Simulation summary

HSE06 hybrid DFT gives Pb6ZnSnSe3Te5 in Amm2 (remark: doubtful: it includes the strain energy of another functional's geometry) a mixing energy relative to Pb6Sn2Se3Te5 and Pb6Zn2Se3Te5 in the Amm2 structure of 4.740 meV/atom.